compound; symmetry; method; calculated band gap [eV]
copper silver indium sulfide CuAgIn₂S₄; I4̄; revPBE0; 2.05